{"compound": "Mo3 Si1", "space_group": "Pm-3n", "system": "C(i), most stable position, C coordination: 1 Si + 1 Mo", "method": "r2SCAN meta-GGA", "C vibrational energy ħω (lowest of three modes, frozen host lattice) [meV]": 32, "energy quantum of the second-highest of the three localised carbon vibrations with the host held fixed [meV]": 49, "highest of the three localised-mode energies of carbon (frozen host) [meV]": 127}